Calculated properties

crystal	case	theory	remark	result
subsurface F migration toward the (100) surface of Mo	1.3 F/nm², most stable site at 2.15–4.3 Å depth → most stable site at depth ≤ 2.15 Å	BEEF-vdW on rescaled rev-vdW-DF2 geometries	not checked against measurements	overall energy barrier without zero-point correction 0.28 eV
α-cristobalite SiO2 cut along the (101) plane and hydroxylated to 4.9 Q³ Si–OH groups per nm²	etch step (*O)3SiF + HF(g) + H2O(g) → (*O)2SiF2 + *OH + H2O(g) (HF breaking the Si-O back bond, with H2O as the proton's relay; biaxially strained by -2%), 1.57 nm² surface cell	rev-vdW-DF2//r2SCAN+rVV10	r2SCAN+rVV10 missed its lab check on barriers; a better way to the gas may need less	overall energy barrier (largest increase from any state to a subsequent one, including desorption) 1.57 eV
Ru(10-10) with its terrace covered by 9.8 O per nm²	etch step *RuO + *O → RuO2(g) (the Ru is an adatom, and takes O from the terrace), 0.92 nm² surface cell	rev-vdW-DF2//r2SCAN+rVV10	not checked against measurements; a structure isn't fully relaxed; another form of the site takes a further ligand with no barrier; its electronic state is in doubt; r2SCAN+rVV10's magnetism here may be an artefact; the open-shell product is less sure	overall barrier including desorption (largest rise from any state to a later one) 2.66 eV
Si(111) with a single hydrogen atom chemisorbed on each first-layer silicon atom	etch step (*Si)GeH(OH)2 + H(g) → *Si• + GeH2(OH)2(g) (H• breaking the last Ge-Si back bond, from the Ge side), 1.15 nm² surface cell	HSE06-D3(BJ)//r2SCAN+rVV10 with a CCSD(T) cluster correction	this method missed its lab check on barriers; for an etchant aimed at that atom, though a free one may go elsewhere; no saddle was found; semilocal DFT tends to lower or remove radicals' barriers	overall energy barrier (largest increase from any state to a subsequent one, including desorption) 0.25 eV
fivefold site of ScF3(100)	ligand transfer F* + SiBr4 → Br* + SiFBr3, which hands Br to a top Sc atom (originally bonded to 5 F), 1.62 nm² surface cell	RPBE//r2SCAN+rVV10	r2SCAN+rVV10 missed its lab check on barriers; a more strongly bound state lies off this path	overall barrier including desorption (largest rise from any state to a later one) 0.89 eV
inward migration of P at the RuAl(100) surface with Al termination	1.4 phosphorus atoms per square nanometre, from its most stable site on the surface to its most stable site 2.15 to 4.3 Å down	BEEF-vdW on rescaled rev-vdW-DF2 geometries	not checked against measurements; the saddle leads to a state with a displaced host atom	overall energy barrier without zero-point correction 4.14 eV
hydroxylated monoclinic-phase HfO2(-111) slab with 2.3 on-top OH, 2.3 bridging OH and 2.3 H2O per nm²	reaction O-H* + Ta(NMe2)5 → O-Ta(NMe2)4* + HNMe2 (first ligand exchange), 1.31 nm² surface cell	RPBE//r2SCAN+rVV10	r2SCAN+rVV10 missed its lab check on barriers; the path ends above the lowest product, and the step's own rise may be far lower	overall energy barrier including desorption (largest rise from any state to a later one) 2.07 eV
H-covered 3C-SiC(001)-2×1	reaction Cl(g) + H* → HCl(g) (abstraction by a radical) at a surface Si atom, 1.52 nm² cell	RPBE//r2SCAN+rVV10	r2SCAN+rVV10 missed its lab check on barriers; no saddle was found; the barrier from the intact adsorbed state is unknown; the path is probably at a poor site	overall energy barrier including desorption (largest rise from any state to a later one) 0.05 eV
HfF4(100) slab with one more HfF4 unit	ligand transfer F* + BCl3 → Cl* + BFCl2, which hands Cl to the added Hf atom (originally bonded to 6 F), 1.52 nm² surface cell	r2SCAN+rVV10	this method missed its lab check on barriers; a higher saddle may lie on the way; a more strongly bound state lies off this path	overall barrier including desorption (largest rise from any state to a later one) 0.61 eV
inward diffusion of H at the ferromagnetic Ni(100) surface	1.8 H atoms/nm², from its most stable site on the surface to that up to 2.15 Å deep	r2SCAN+rVV10 on rescaled rev-vdW-DF2 geometries	the same calculation in rev-vdW-DF2 missed its lab check	overall energy barrier without zero-point correction 1.20 eV
GaN(000-1) with co-adsorbed H on surrounding sites	reaction C2H5* + H* → C2H6(g) (recombinative desorption) at two neighbouring top atoms (N-C2H5 and N-H), θ_H = 0.75 ML, cell area 1.05 nm²	r2SCAN+rVV10	this method missed its lab check on barriers; a spin crossing wasn't calculated	overall energy barrier including desorption (largest rise from any state to a later one) 3.83 eV
inward migration of O at the mixed Si/Ti-terminated (131) surface of C54-TiSi2	axes a < b < c, the most weakly bound atom of an adsorbed layer of 9.5 O atoms/nm² (7 per cell), with the others left on the surface, from its most stable site on the surface to that up to 2.15 Å deep	r2SCAN+rVV10 on rescaled rev-vdW-DF2 geometries	not checked against measurements	overall energy barrier without zero-point correction 1.00 eV
hydroxylated monoclinic ZrO2(-111) with 4.5×10¹⁴ cm⁻² bridging OH groups	reaction O-H* + SiH(NMe2)3 → O-SiH(NMe2)2* + HNMe2 (first ligand exchange), 1.33 nm² surface cell	ωB97M-V//r2SCAN+rVV10	r2SCAN+rVV10 missed its lab check on barriers; the path ends above the lowest product, and the step's own rise may be far lower	overall energy barrier including desorption (largest rise from any state to a later one) 0.61 eV
inward migration of Cl at the Al3Ta(110) surface with Al termination	1.4 chlorine atoms per square nanometre, from its most stable site on the surface to its most stable site 2.15 to 5 Å down	RPBE on rescaled rev-vdW-DF2 geometries	not checked against measurements; the saddle leads to a state with a displaced host atom	overall energy barrier without zero-point correction 7.16 eV
clean GaP(110) slab	etch step (*P)2(*PH)GaBr → the surface without it + GaBr(g) (GaBr leaving; once the site has reacted with 1 HBr), 1.25 nm² surface cell	HSE06-D3(BJ)//r2SCAN+rVV10	not checked against measurements; a spin crossing wasn't calculated; it's only for a move to another site; the saddle may be that of another motion	overall barrier including desorption (largest rise from any state to a later one) 3.53 eV
surface-fluorinated β-Ga2O3(010), 11.6 F nm⁻²	ligand transfer F* + AlCl2(CH3) → Cl* + AlFCl(CH3), which hands Cl to a top Ga atom (originally bonded to 3 F and 2 O), 1.37 nm² surface cell	rev-vdW-DF2//r2SCAN+rVV10	r2SCAN+rVV10 missed its lab check on barriers; a higher saddle may lie on the way; a lower path may exist; a more strongly bound state lies off this path; the surface is metastable, as it has a lower form	overall barrier including desorption (largest rise from any state to a later one) 1.59 eV
outward transport of sulfur atoms at the IrSi (011) facet terminated by silicon	in the b < a < c setting, S surface density 1.3 atoms/nm², from the most stable site in the top 2.15 Å to the most stable adsorbed site	r2SCAN+rVV10 on rescaled rev-vdW-DF2 geometries	not checked against measurements; metastable, as a structure with a displaced host atom lies over 1 eV lower; a whole plane shifted sideways, so it may depend on the slab's size; a lower route may have been missed; the saddle leads to a state with a displaced host atom	overall energy barrier without zero-point correction 0.62 eV
OH-terminated anatase TiO2(001) with 4.7 terminal OH groups per nm²	reaction O-H* + Si2Cl6 → O-Si(SiCl3)Cl2* + HCl (first ligand exchange; SiCl3 = trichlorosilyl), 1.28 nm² surface cell	ωB97M-V//r2SCAN+rVV10	r2SCAN+rVV10 missed its lab check on barriers; other bonds change too; the path ends above the lowest product, and the step's own rise may be far lower; the saddle may be that of another motion	overall energy barrier including desorption (largest rise from any state to a later one) 0.59 eV
(100) surface of β-ZrF4	ligand transfer F* + AlCl(CH3)2 → Cl* + AlF(CH3)2, which hands Cl to a top Zr atom (originally bonded to 6 F), 1.54 nm² surface cell	ωB97M-V//r2SCAN+rVV10	r2SCAN+rVV10 missed its lab check on barriers; a higher saddle may lie on the way; a lower path may exist; a more strongly bound state lies off this path	overall barrier including desorption (largest rise from any state to a later one) 1.80 eV
chlorinated α-Al2O3(0001), with 5.1 terminal Cl and 5.1 bridging OH per nm²	reaction O-H* + Hf(NEtMe)4 → O-Hf(NEtMe)3* + HNEtMe (first ligand exchange), 1.37 nm² cell	HSE06-D3(BJ)//r2SCAN+rVV10	r2SCAN+rVV10 missed its lab check on barriers; other bonds change too; the path ends above the lowest product, and the step's own rise may be far lower	overall energy barrier including desorption (largest rise from any state to a later one) 2.55 eV
hydrogen-passivated Ge(100)-2×1 surface with one hydrogen atom on each dimer atom	etch step (*Ge)2(*GeH)Ge• + CF3I(g) → (*Ge)2(*GeH)GeI + CF3(g) (the dangling bond taking I from CF3I), 1.28 nm² surface cell	HSE06-D3(BJ)//r2SCAN+rVV10 with a ωB97M-V cluster correction	r2SCAN+rVV10 missed its lab check on barriers; no saddle was found; semilocal DFT tends to lower or remove radicals' barriers; the barrier from the intact adsorbed state is unknown	overall energy barrier (largest increase from any state to a subsequent one, including desorption) 0.10 eV
F in-diffusion at Si/Ti-terminated TiSi(210)	axes b < c < a, the most weakly bound atom of an adsorbed layer of 5.1 F atoms/nm² (5 per cell), with the others left on the surface, from its most stable site up to 2.15 Å deep to that 2.15 to 4.3 Å deep	r2SCAN+rVV10 on rescaled rev-vdW-DF2 geometries	not checked against measurements	overall energy barrier without zero-point correction 1.69 eV
O diffusion toward the bulk at the tetragonal WSi2(112) surface with Si termination	adsorbed oxygen at 4.8 atoms per nm² (4 per cell), only the most loosely bound atom below the surface, moving from its most favorable site at most 2.15 Å deep to the most favorable one between 2.15 and 4.3 Å deep	rev-vdW-DF2	not checked against measurements; a lower route may have been missed	overall energy barrier without zero-point correction 2.39 eV; ZPE correction to Ea -0.02 eV
inward diffusion of O at the N-terminated ε-TaN(10-11) surface	O coverage 1.2 atoms/nm², from the most stable surface site to the most stable subsurface site up to 2.15 Å deep	rev-vdW-DF2	not checked against measurements	overall energy barrier without zero-point correction 2.63 eV; ZPE correction to Ea 0.01 eV; ν0(300 °C) 4e+12 s⁻¹